Simulation summary

- Cs2MgMnCl6 in I4/mmm, Br-for-Cl substitution (BrCl), on 1 of 18 sublattice sites: DFT (PBEsol) net μ_spin per cell 15 μ_B, maximum site-projected spin moment 4.445 μ_B
- Sn2GeSi3N8 in R3m, In substituting for Sn (6-fold site), 1 in 4: r2SCAN+rVV10 net μ_spin per cell 1 μ_B, maximum site-projected spin moment 0.136 μ_B